Compound  Case  Theory  Remark  Result
CH2N* → HCN* + H* step on the Si-terminated RhSi(011) slab (MnP prototype, axes b < a < c)  -  harmonic transition-state theory on rev-vdW-DF2  this method missed its lab check on barriers  log10(k_f/s⁻¹) at 200 °C 4.0; log10(k_f/s⁻¹) at 300 °C 5.4; log10(k_f/s⁻¹) at 400 °C 6.4; log10 k_b (s⁻¹ per site, unit coverages) at 300 °C 8.3
reaction star-C4* → CCC* + C* on Al-terminated θ-CuAl2(001)  star-C4: three bare carbon atoms around a fourth  harmonic transition-state theory on RPBE//rev-vdW-DF2  the surface itself rearranges  log10(k_f/s⁻¹) at 200 °C 7.0; log10(k_f/s⁻¹) at 300 °C 8.1; log10(k_f/s⁻¹) at 400 °C 8.9; log10 k_b (s⁻¹ per site, unit coverages) at 300 °C -3.8
SiN* → N* + Si* on Al-terminated γ-TiAl(110)  -  harmonic transition-state theory on rev-vdW-DF2  this method missed its lab check on barriers  log10(k_f/s⁻¹) at 200 °C 9.8; log10(k_f/s⁻¹) at 300 °C 10.3; log10(k_f/s⁻¹) at 400 °C 10.7; log10 k_b (s⁻¹ per site, unit coverages) at 300 °C 9.3
H elimination from adsorbed cyclo[C(CHCH3)CHCHCHCH] to adsorbed cyclo[C(CHCH2)CHCHCHCH] plus adsorbed H on the Al-terminated RuAl(100) surface  -  harmonic transition-state theory on optB88-vdW//rev-vdW-DF2  the same calculation in rev-vdW-DF2 missed its lab check on barriers  log10(k_f/s⁻¹) at 200 °C 1.0; log10(k_f/s⁻¹) at 300 °C 3.2; log10(k_f/s⁻¹) at 400 °C 4.7; log10 k_b (s⁻¹ per site, unit coverages) at 300 °C 6.0; log10 of the reactive sticking coefficient at 300 °C 0.0
decomposition of surface-bound Ru(C2H5) to surface-bound Ru(CH3CH) and hydrogen adatom on Ru(10-11)  -  harmonic transition-state theory on rev-vdW-DF2  this method missed its lab check on barriers  log10(k_f/s⁻¹) at 200 °C 6.9; log10(k_f/s⁻¹) at 300 °C 7.8; log10(k_f/s⁻¹) at 400 °C 8.4; log10 k_b (s⁻¹ per site, unit coverages) at 300 °C 6.0
Mo(110) surface reaction step MoO2F2(s) + AlH2(s) → AlH2F(s) + MoO2F(s), with (s) denoting an adsorbed surface species  -  harmonic transition-state theory on rev-vdW-DF2  this method missed its lab check on barriers; a lower path, on which other bonds change too, may exist  log10 of the forward reaction rate per site in s⁻¹ at unit coverages and 200 °C 6.9; log10 of the forward reaction rate per site in s⁻¹ at unit coverages and 300 °C 7.9; log10 of the forward reaction rate per site in s⁻¹ at unit coverages and 400 °C 8.5; log10 k_b (s⁻¹ per site, unit coverages) at 300 °C -1.8
decomposition of surface-bound POF3 to surface-bound PF3 and oxygen adatom on Rh(211)  -  harmonic transition-state theory on r2SCAN+rVV10//rev-vdW-DF2  the same calculation in rev-vdW-DF2 missed its lab check on barriers; the slab's lower magnetic state isn't used  log10(k_f/s⁻¹) at 200 °C 11.6; log10(k_f/s⁻¹) at 300 °C 11.8; log10(k_f/s⁻¹) at 400 °C 12.0; log10 k_b (s⁻¹ per site, unit coverages) at 300 °C 6.8; log10 of the reactive sticking coefficient at 300 °C 0.0
TiSi2(131) surface step SiH3F(ad) → SiH3(ad) + F(ad) (Strukturbericht C54, Si/Ti-terminated, cell edges a < b < c)  -  harmonic transition-state theory on rev-vdW-DF2  this method missed its lab check on barriers  log10(k_f/s⁻¹) at 200 °C 10.4; log10(k_f/s⁻¹) at 300 °C 10.8; log10(k_f/s⁻¹) at 400 °C 11.1; log10 k_b (s⁻¹ per site, unit coverages) at 300 °C 1.4; log10 of the reactive sticking coefficient at 300 °C 0.0
H transfer from adsorbed CpH to the Al/Ir-terminated IrAl(110) surface to form adsorbed Cp  -  harmonic transition-state theory on optB88-vdW//rev-vdW-DF2  the same calculation in rev-vdW-DF2 missed its lab check on barriers  log10(k_f/s⁻¹) at 200 °C 3.2; log10(k_f/s⁻¹) at 300 °C 5.0; log10(k_f/s⁻¹) at 400 °C 6.2; log10 k_b (s⁻¹ per site, unit coverages) at 300 °C 3.8; log10 of the reactive sticking coefficient at 300 °C 0.0
the reaction CH3CH(CH3)NCCH2* → CH3C(CH3)NCCH2* + H* on Ni/Si-terminated NiSi(111)  -  harmonic transition-state theory on rev-vdW-DF2  this method missed its lab check on barriers  log10(k_f/s⁻¹) at 200 °C 3.6; log10(k_f/s⁻¹) at 300 °C 5.4; log10(k_f/s⁻¹) at 400 °C 6.6; log10 k_b (s⁻¹ per site, unit coverages) at 300 °C 5.4; log10 of the reactive sticking coefficient at 300 °C 0.0
elementary step SiClCH3* → SiCH3* + Cl* on Si-terminated MoSi2(10-11) (hexagonal phase)  -  harmonic transition-state theory on rev-vdW-DF2  this method missed its lab check on barriers; the saddle has no imaginary mode on a rigid slab; the surface itself rearranges  log10(k_f/s⁻¹) at 200 °C 10.8; log10(k_f/s⁻¹) at 300 °C 11.1; log10(k_f/s⁻¹) at 400 °C 11.2; log10 k_b (s⁻¹ per site, unit coverages) at 300 °C 6.8
the reaction cyclo[CH(SiH2)CHCHCHCH]* → (Cp)* + SiH2* on Si-terminated IrSi(011) (axes b < a < c)  -  harmonic transition-state theory on optB88-vdW//rev-vdW-DF2  the same calculation in rev-vdW-DF2 missed its lab check on barriers; the saddle is mainly another motion than the bond's breaking  log10(k_f/s⁻¹) at 200 °C 6.5; log10(k_f/s⁻¹) at 300 °C 7.7; log10(k_f/s⁻¹) at 400 °C 8.5; log10 k_b (s⁻¹ per site, unit coverages) at 300 °C 8.7
reaction tmeda* → CH3N(CH3)CH2CHN(CH3)CH3* + H* on Si-terminated NiSi2(111)  tmeda: tetramethylethylenediamine  harmonic transition-state theory on rev-vdW-DF2  this method missed its lab check on barriers; the barrier may be too low, as DFT didn't follow the whole path  log10(k_f/s⁻¹) at 200 °C -0.2; log10(k_f/s⁻¹) at 300 °C 2.5; log10(k_f/s⁻¹) at 400 °C 4.3; log10 k_b (s⁻¹ per site, unit coverages) at 300 °C 2.8; log10 of the reactive sticking coefficient at 300 °C -4.2
CHCHCHCHC(CH)O + O → CHCHCHCHC(C)O + OH reaction with all species adsorbed on Ir(211)  -  harmonic transition-state theory on RPBE//rev-vdW-DF2  -  log10 of the forward reaction rate per site in s⁻¹ at unit coverages and 200 °C -2.4; log10 of the forward reaction rate per site in s⁻¹ at unit coverages and 300 °C 0.4; log10 of the forward reaction rate per site in s⁻¹ at unit coverages and 400 °C 2.3; log10 k_b (s⁻¹ per site, unit coverages) at 300 °C -1.3
reaction cyclo[CH(SiI2)CHCHCHCH]* → cyclo[CH(SiI)CHCHCHCH]* + I* on Si-terminated TiSi(210) (axes b < c < a)  -  harmonic transition-state theory on rev-vdW-DF2  this method missed its lab check on barriers  log10(k_f/s⁻¹) at 200 °C 12.3; log10(k_f/s⁻¹) at 300 °C 12.3; log10(k_f/s⁻¹) at 400 °C 12.3; log10 k_b (s⁻¹ per site, unit coverages) at 300 °C 11.8
reaction Al(acac)(CH3)2* → Al(acac)(CH3)* + CH3* on Al/Co-terminated CoAl(110)  acac: acetylacetonate  harmonic transition-state theory on RPBE//rev-vdW-DF2  the program warned about an electronic state; the reactant is unbound in this method, so this means little  log10(k_f/s⁻¹) at 200 °C 11.4; log10(k_f/s⁻¹) at 300 °C 11.8; log10(k_f/s⁻¹) at 400 °C 12.1
the reaction SiClN(C(CH3)(NCH3))(CH3)* → SiN(C(CH3)(NCH3))(CH3)* + Cl* on Ru/Si-terminated CsCl-type RuSi(110)  -  harmonic transition-state theory on RPBE//rev-vdW-DF2  the surface itself rearranges  log10(k_f/s⁻¹) at 200 °C 2.2; log10(k_f/s⁻¹) at 300 °C 4.0; log10(k_f/s⁻¹) at 400 °C 5.4
the reaction Ni(acac)2* → Ni(acac)* + acac* on Al/Ni-terminated NiAl(110)  acac: acetylacetonate  harmonic transition-state theory on r2SCAN+rVV10//rev-vdW-DF2  the same calculation in rev-vdW-DF2 missed its lab check on barriers; no saddle was found on the path  log10(k_f/s⁻¹) at 200 °C 10.1; log10(k_f/s⁻¹) at 300 °C 10.8; log10(k_f/s⁻¹) at 400 °C 11.2; log10 k_b (s⁻¹ per site, unit coverages) at 300 °C 8.1; log10 of the reactive sticking coefficient at 300 °C 0.0
decomposition of surface-bound CH3C(CH2)NH2 to surface-bound CH2C(CH2)NH2 and hydrogen adatom on Cu(111)  -  harmonic transition-state theory on r2SCAN+rVV10//rev-vdW-DF2  the same calculation in rev-vdW-DF2 missed its lab check on barriers  log10(k_f/s⁻¹) at 200 °C 2.8; log10(k_f/s⁻¹) at 300 °C 4.4; log10(k_f/s⁻¹) at 400 °C 5.6; log10 k_b (s⁻¹ per site, unit coverages) at 300 °C 5.8; log10 of the reactive sticking coefficient at 300 °C -3.1
surface reaction Al(CH3)_ad → Al_ad + CH3_ad on Co(0001)  -  harmonic transition-state theory on RPBE//rev-vdW-DF2  -  log10(k_f/s⁻¹) at 200 °C -5.3; log10(k_f/s⁻¹) at 300 °C -2.4; log10(k_f/s⁻¹) at 400 °C -0.3; log10 k_b (s⁻¹ per site, unit coverages) at 300 °C 8.2
*SiCl2N(C(CH3)(NCH3))(CH3) → *Me-amd + *SiCl2 on CoSi2(111) (Si-term.)  Me-amd: N,N'-dimethylacetamidinate  harmonic transition-state theory on RPBE//rev-vdW-DF2  -  log10(k_f/s⁻¹) at 200 °C 3.8; log10(k_f/s⁻¹) at 300 °C 5.3; log10(k_f/s⁻¹) at 400 °C 6.3; log10 k_b (s⁻¹ per site, unit coverages) at 300 °C 5.6
reaction AlCpI* → Al(Cp)* + I* on Al-terminated Al3Ta(110)  -  harmonic transition-state theory on optB88-vdW//rev-vdW-DF2  the same calculation in rev-vdW-DF2 missed its lab check on barriers  log10(k_f/s⁻¹) at 200 °C 10.0; log10(k_f/s⁻¹) at 300 °C 10.5; log10(k_f/s⁻¹) at 400 °C 10.9; log10 k_b (s⁻¹ per site, unit coverages) at 300 °C 11.9
CH2NH2* fragmentation step giving CH2* + NH2* on a HfN(100) slab with an Hf/N mixed termination  -  harmonic transition-state theory on r2SCAN+rVV10//rev-vdW-DF2  the same calculation in rev-vdW-DF2 missed its lab check on barriers; the program warned about an electronic state  log10(k_f/s⁻¹) at 200 °C 4.7; log10(k_f/s⁻¹) at 300 °C 6.4; log10(k_f/s⁻¹) at 400 °C 7.6; log10 k_b (s⁻¹ per site, unit coverages) at 300 °C 1.2
reaction NiO(EtCp)* → Ni(EtCp)* + O* on Ni(111)  -  harmonic transition-state theory on rev-vdW-DF2  this method missed its lab check on barriers  log10(k_f/s⁻¹) at 200 °C 10.9; log10(k_f/s⁻¹) at 300 °C 11.2; log10(k_f/s⁻¹) at 400 °C 11.4; log10 k_b (s⁻¹ per site, unit coverages) at 300 °C 9.6